DFT results

B2GP-PLYP-D3(BJ)//ωB97X-D3(BJ) gives gaseous GaCl(NEt2) (name: chloro(diethylamido)gallium) (remark: not checked against measurements) a vertical ionization potential of 8.10 eV, a vertical EA of 1.54 eV, an adiabatic electron affinity of 2.29 eV and a vertical photodetachment energy of the anion of 2.86 eV. ωB97M-V//ωB97X-D3(BJ) predicts that gaseous BH(NHMe)2 (name: bis(methylamino)borane) has a vertical ionization potential of 8.50 eV. PBE0-D3(BJ)//ωB97X-D3(BJ) gives gaseous LaF3 (name: lanthanum trifluoride) a vertical ionization potential of 12.15 eV and an IP_ad of 11.54 eV. B2GP-PLYP-D3(BJ)//ωB97X-D3(BJ) gives gaseous ZnMe(OMe) (name: methoxo(methyl)zinc) (remark: not checked against measurements) a vertical ionization potential of 9.55 eV and an IP_ad of 9.16 eV. B2GP-PLYP-D3(BJ)//ωB97X-D3(BJ) gives gaseous SiMe3(vinyl) (name: vinyltrimethylsilane) (remark: not checked against measurements) a vertical ionization potential of 9.78 eV and an IP_ad of 9.15 eV. ωB97M-V//ωB97X-D3(BJ) gives gaseous Ru(acac)(CO)2 (name: (acetylacetonato)dicarbonylruthenium) (remark: not checked against measurements) a vertical ionization potential of 8.36 eV, an IP_ad of 7.49 eV, a vertical EA of 1.56 eV, an adiabatic electron affinity of 1.74 eV and a vertical photodetachment energy of the anion of 1.95 eV. B2GP-PLYP-D3(BJ)//ωB97X-D3(BJ) predicts that gaseous Rh(OMe) (name: methoxorhodium) (remark: not checked against measurements) has a vertical ionization potential of 8.05 eV, an adiabatic ionization energy (AIE) including structural rearrangement of the cation of 7.01 eV and a vertical EA of 0.85 eV. ωB97M-V//ωB97X-D3(BJ) gives gaseous OsF3 (name: osmium trifluoride) (remark: not checked against measurements) a vertical ionization potential of 10.52 eV, an IP_ad of 9.74 eV, a vertical EA of 2.22 eV and an adiabatic electron affinity of 2.62 eV.